Simulation summary

formula; space group; system; method; remark; result
PdPtTe2; P-3m1; -; revPBE; -; cell volume per atom 22.5 Å3/atom
NaO; Immm, no. 71; -; PBE; -; electron effective mass m* 0.77 m0
BiSbSTe2; Pm; +0.75% biaxial strain in the (001) plane; GLLB-SC; -; theoretical minimum direct band gap 0.623 eV
BaMnAsBi; I4̄m2, no. 119; lattice parameters set to BaMnSbBi values; PET-OMat-S (machine-learned potential); without LO-TO splitting; highest optical phonon frequency at Γ 184 1/cm